Formula, Symmetry, Case, Functional, Remark, Defect formation energy [eV]
orthorhombic CrNiGe, No. 63, "neutral Ge-on-Cr antisite, 24-atom supercell, referenced to the pure elements", hybrid DFT (HSE06), doubtful: it includes the strain energy of another functional's geometry, 2.14
ZrVO4, P2/c, "neutral V vacancy, 24-atom cell, from the pure elements", DFT-PBEsol, -, 7.49
tetragonal TbTiSi, No. 129, "neutral Si-on-Ti antisite, 24-atom supercell, referenced to the pure elements", DFT-PBEsol, -, -0.21
Ti3N, P6322, "neutral Ti vacancy, 24-atom cell, N-rich", DFT-PBEsol, -, 2.45
trigonal Ba3NbTi2O9, No. 164, "neutral Ba vacancy (site 2 of 2), 30-atom supercell, referenced to the pure elements", DFT (LDA), doubtful: it includes the strain energy of another functional's geometry, 5.68
rhombohedral Sc4CoZnGa2, No. 166, "neutral Zn-on-Co antisite, 32-atom supercell, referenced to the pure elements", r²SCAN+rVV10, -, -0.10
orthorhombic MgScAlO4, No. 74, "neutral Sc vacancy, 28-atom supercell, referenced to the pure elements", TM, doubtful: it includes the strain energy of another functional's geometry, 12.45
Sn8Ge2S9Se, P1, "neutral Se-on-S antisite (site 2 of 9), 40-atom cell, from the pure elements", DFT (LDA), doubtful: it includes the strain energy of another functional's geometry, 0.22
BaScAsO5, C2/c, "neutral Ba interstitial, 32-atom cell, from the pure elements", DFT-PBEsol, -, 0.33
tetragonal Zr4GeSi, No. 124, "neutral interstitial Kr, 24-atom supercell, referenced to the pure elements", hybrid DFT (HSE06), doubtful: it includes the strain energy of another functional's geometry, 9.18
monoclinic CoC4N2H8O4, No. 12, "neutral C vacancy (3-fold site), 38-atom supercell, referenced to the pure elements", HSE06+D3(BJ), doubtful: it includes the strain energy of another functional's geometry, 4.84
tetragonal La2PdCu3Al4, No. 115, "neutral La-on-Pd antisite, 40-atom supercell, referenced to the pure elements", SCAN+rVV10, doubtful: it includes the strain energy of another functional's geometry, 2.60
In9Sn2Bi, P4/mmm, "neutral Bi-on-Sn antisite, 24-atom cell, from the pure elements", PET-MAD-S 1.6 (machine-learned potential), -, -0.08
rhombohedral Ca2IrSi, No. 160, "neutral Si vacancy, 28-atom supercell, referenced to the pure elements", SevenNet-0 (machine-learned potential), -, 2.83
trigonal RbHgTlCl6, No. 149, "neutral interstitial O, 27-atom supercell, referenced to the pure elements", MACE-MPA-0 (machine-learned potential), -, 0.51
Sc2SnAs, R-3m, "neutral Sc-on-As antisite, 28-atom cell, from the pure elements", DFT (r2SCAN), -, 6.17
tetragonal La2Cu3Ga4Al, No. 115, "neutral Cu vacancy (4-fold site), 30-atom supercell, referenced to the pure elements", SevenNet-0 (machine-learned potential), -, 0.62
Bi2SSe2, -, "neutral Se vacancy (3-fold site) in a sheet, 35-atom supercell, referenced to the pure elements", DFT (LDA), doubtful: it includes the strain energy of another functional's geometry, 1.44
rhombohedral Ga7AlAs7Sb, No. 160, "neutral interstitial Al, 48-atom supercell, referenced to the pure elements", DFT-PBEsol, -, 1.82
orthorhombic InGa5Al2N8, No. 21, "neutral interstitial H, 32-atom supercell, referenced to the pure elements", hybrid DFT (HSE06), doubtful: it includes the strain energy of another functional's geometry, 3.04
trigonal TiPt2S2Se4, No. 164, "neutral Ti-on-Pt antisite, 36-atom supercell, referenced to the pure elements", BEEF-vdW, doubtful: it relaxed to a cell whose proportions differ from the given one's by over 8%, -1.73
triclinic Mg2Pb2Se3Te, No. 1, "neutral Mg vacancy (next to 5 Se and 1 Te), 32-atom supercell, referenced to the pure elements", PET-MAD-S 1.6 (machine-learned potential), -, 2.67
NaCaCrH6, F-43m, "neutral Cr vacancy, 36-atom cell, from the pure elements", DFT (r2SCAN), -, 3.04
tetragonal Mg2In9Ga, No. 123, "neutral interstitial Mg, 24-atom supercell, referenced to the pure elements", MACE-MPA-0 (machine-learned potential), -, 0.18